Computed values

Compound, Space group, Case, Functional, Result, measured
Pd₆ZnBi, P4/mmm, "substitutional Sb on the Bi site (Sb_{Bi}), 1 out of 4", r2SCAN, average DOS within approximately ±0.4 eV of the Fermi level 0.650 states/eV per atom, -
NbVI6, P-31m, -, r²SCAN+D3(BJ), calculated ε(lowest unoccupied) − ε(highest occupied) 0.086 eV, -
Ga₃Al₅P₆As₂, Pm, "neutral Al vacancy (V_{Al}) (site 2 of 5), pure-element reservoirs, 32-atom supercell", PBEsol, formation energy 4.80 eV, -
MnCoO₄, C2/m, "2D sheet, thickness 1 layer", HSE06+D3(BJ), magnetic moment per atom 0.67 μB per atom, -
Pd₂B (010), Pnnm, 7.6 Å thick film, r2SCAN, specific surface energy 1.71 J m⁻², -
Ta₃Mo, -, "slab cut parallel to the (001) plane, film thickness ~11 Å, {332}-oriented with respect to the parent cubic axes, Hf in place of the outermost Ta", HISS, calculated band-gap energy 0.00 eV, -
LuAu4, I4/m, "(101) surface, 10.5 Å film", r2SCAN, specific surface energy 1.33 J m⁻², -
Fe4PtNi3, R3m, "(11-20) surface, 6.4 Å film", PET-OMat-S (machine-learned potential), specific surface energy 2.19 J m⁻², -
Ti₃Ga, Pm3̄n, "neutral Ti-on-Ga antisite defect (Ti_{Ga}), supercell size: 32 atoms, chemical potential limit: Ti-rich", PET-OMat-S (machine-learned potential), formation energy 0.49 eV, -
InAlN₂ (010), Pna2₁, 16.6 Å thick film, HSEsol, calculated min. direct gap 2.507 eV, "Al0.5In0.5N (alloy, wurtzite, P63mc): optical gap 2.56 eV (film, sputtered on sapphire, degenerate n-type 10^20-10^21 cm-3, Burstein-Moss shifted)"
GaAl6P2As5, Imm2, -, HSE06, calculated largest spacing between adjacent energy levels near the Fermi level 2.080 eV; calculated ε(lowest unoccupied) − ε(highest occupied) 2.080 eV, -
Pb₃TeO₄I₂, C2, -, r2SCAN, lattice parameter a 5.748 angstrom; b-axis lattice constant 13.82 angstrom; c-axis length 5.729 angstrom, -